Within PBEsol, CsN$_2$V [Fd-3m, #227] is found to have a formation energy per atom of -0.86 eV per atom.
As$_3$F$_4$O$_4$Sb [P1, #1] was studied in rev-vdW-DF2 (remark: doubtful: it includes the strain energy of another functional's geometry), where its formation energy per atom equals -1.74 eV per atom.